PBEsol run on GdTl3(111) surface [Pm-3m], 5.5-Å-thick slab (remark: doubtful) finished: density of states within about 0.2 eV of the Fermi energy = 0.784 states/eV per atom, spin polarization near the Fermi level = 46.19 %
rSCAN run on In2Ga4As3P3 [Cm] finished: hole eff. mass (directional harmonic avg.) = 0.155 mₑ
PBEsol+D3(BJ) run on In2AlGaSe4, atomically thin sheet finished: electron affinity (EA) = 3.78 eV
r2SCAN+rVV10 run on Bi2BrI5 [Cm], atomically thin sheet, 1-layer-thick film (remark: doubtful) finished: valence band maximum below the vacuum level = 6.84 eV
r2SCAN+D3(BJ) run on CdCl2 [R-3m], atomically thin sheet, 5-layer-thick film finished: electron affinity (EA) = 4.05 eV
r2SCAN run on Mg3Zn5S8 [Pm], neutral V_Zn defect (site 5 of 5), 32-atom supercell finished: net magnetic moment of the simulation cell (spin only) = 1.999 μB, largest atomic spin magnetic moment = 0.338 μB
LDA run on SnSi4Ge5 [Cm] finished: a-axis length = 13.15 Å, b lattice parameter = 3.968 Å, lattice constant c = 9.721 Å
PBE run on CdBr2, neutral V_Cd defect in a sheet, 36-atom supercell finished: geometric thickness (center to center of the outermost atoms) = 3.233 Å, average outward movement of the atoms coordinating the defect site = 0.124 Å, maximum host-atom displacement = 0.126 Å
r2SCAN+D3(BJ) run on P-Cu2WS4 finished: volume per atom = 21.4 Å^3/atom
PBE run on LiGaSSe [Pmn21], (100) surface, 3.9 Å film finished: electron affinity (EA) = 3.37 eV
HSE06@PBE run on SnGeSSe(11-20) surface [R3m], 4.0-Å-thick slab finished: calculated minimum direct band gap = 2.067 eV
PBEsol run on WMoB2(100) surface [I-4m2], 7.8-Å-thick slab finished: density of states within about 0.2 eV of the Fermi energy = 0.648 states/eV per atom
PBEsol run on NbTaMo2(110) surface [Fm-3m], 9.0-Å-thick slab finished: density of states within about 0.2 eV of the Fermi energy = 0.916 states/eV per atom
PBE run on AgAl5(100) surface [C2/m], 14.1-Å-thick slab finished: vacuum work function = 4.01 eV
PBE run on GaAlN2 [Cm], neutral V_N defect (site 5 of 6), 36-atom supercell finished: net magnetic moment of the simulation cell (spin only) = 0.997 μB, largest atomic spin magnetic moment = 0.172 μB
LDA run on 1T-TiSe2, atomically thin sheet, 4-layer-thick film finished: density of states within about 0.2 eV of the Fermi energy = 0.330 states/eV per atom
PBE+D3(BJ) run on Sb4S3Te3 [P1], Br substituting for Te (site 3 of 3), 1 in 9 finished: a-axis length = 4.118 Å, b lattice parameter = 7.090 Å, lattice constant c = 9.814 Å, avg. dopant–NN distance (3 neighbors) = 3.042 Å, ΔV_atom/V_atom = 0.900 %
PBE run on TiTaSi4 [P2/c], Zr_Ti defect, 16.7% Zr doping finished: density of states within about 0.4 eV of the Fermi energy = 0.273 states/eV per atom
PBEsol+D3(BJ) run on GeSiO4 [P21], (001) surface, 7.1 Å film finished: valence band maximum below the vacuum level = 7.93 eV
PBEsol run on zinc-blende GaAs finished: B0 = 66 GPa; vs observed: bulk modulus = 75.4 GPa (single crystal, 298 K, from single-crystal elastic constants)
r2SCAN+rVV10 run on Ge3Si3N8 [P-6], Bi_Ge defect, 1/6 substitution (remark: doubtful) finished: net magnetic moment of the simulation cell (spin only) = 1 μB
HSE06+D3(BJ) run on KNa3I4 [Pm-3m], S_I defect (next to 6 Na), 1/16 substitution finished: net magnetic moment of the simulation cell (spin only) = 1 μB, largest atomic spin magnetic moment = 0.493 μB
PET-MAD-S 1.6 (machine-learned potential) run on Bi2Cl5F [I4/mmm] finished: B0 = 39 GPa
PBE run on PtNiGeSi [P21/m] finished: a-axis length = 5.377 Å, b lattice parameter = 3.576 Å, lattice constant c = 6.090 Å, density = 10.05 g/cm3, mean nearest-neighbour (NN) spacing = 2.386 Å, lattice parameter β (conventional cell) = 90.05 deg
HSE06@PBE run on In2AlN3, (100) film, about 10 Å thick (on the ordered crystal's own axes) finished: valence band maximum below the vacuum level = 6.00 eV
r2SCAN run on Ca2Mn3O8 [C2/m] finished: calculated VBM–CBM gap = 1.88 eV
PBEsol run on Nb3Sb [Pm-3n] finished: density of states within about 0.4 eV of the Fermi energy = 0.717 states/eV per atom
MACE-MPA-0 (machine-learned potential) run on La4As3N [Pm-3m] finished: Debye characteristic temperature from elastic data = 300.0 K
HSE06@PBE run on sphalerite-type CdSe(110) surface, 11.0-Å-thick slab finished: valence band maximum below the vacuum level = 6.24 eV; vs observed: CdSe (phase not stated): ionisation energy = 6.62 eV (single crystal, (110) face, 1x1 surface)
optB88-vdW run on cristobalite-type BPO4, Sn_P defect, 1/5 substitution (remark: doubtful: it includes the strain energy of another functional's geometry) finished: substitution energy = 5.65 eV
LDA run on TiCo6Ge6 [P6/mmm] finished: density of states within about 0.4 eV of the Fermi energy = 0.786 states/eV per atom
PBEsol run on MoNiP2 [P-3m1], neutral Ni-on-Mo antisite, under +0.8% of biaxial strain in the (0001) plane (on the ordered crystal's own axes), 36-atom cell finished: density of states within about 0.4 eV of the Fermi energy = 0.347 states/eV per atom